{"compound": "SiC", "space_group": "Imm2, orthorhombic", "measured": "SiC (β, F-43m): bulk modulus 220 GPa", "method": "PET-OMAD-S (machine-learned potential)", "bulk modulus [GPa]": 183}
{"compound": "wurtzite BN", "measured": "bulk modulus 390 GPa (wurtzite, angle-dispersive XRD)", "method": "DFT (PBE)", "bulk modulus [GPa]": 374}